First-principles data

Q: What does PBEsol give for cubic Mg2GeS4 (Fd-3m)?
A: The Voigt–Reuss–Hill shear modulus is 36.72 GPa, the E_VRH is 94.89 GPa, the elastic modulus C11 is 112.4 GPa, the elastic modulus C12 is 57.81 GPa and the elastic modulus C44 is 44.77 GPa.

Task: estimate the SevenNet-l3i5 (machine-learned potential) result for Cs2AuH5 (I4mm) (-3% biaxial strain in the (001) plane, other dimensions held).
Answer: energy relative to the unstrained structure 3.521 meV/atom and mean in-plane stress σ∥ (positive = tensile) -0.918 GPa

Task: estimate the PBEsol result for orthorhombic SnNiLaSi (Cmcm) (+1.8% shear strain between [100] and [010]).
Answer: DOS near EF (about ±0.2 eV) 0.406 states/eV per atom, energy relative to the unstrained structure 0.612 meV/atom and shear stress component 0.561 GPa

Q: What does r²SCAN give for orthorhombic TiZr2HfN4 (Pmmm)?
A: The a-axis length is 3.187 Å, the cell length b is 4.495 Å, the lattice parameter c is 6.365 Å, the ρ_calc is 8.467 g/cm³ and the mean nearest-neighbour (NN) spacing is 2.236 Å.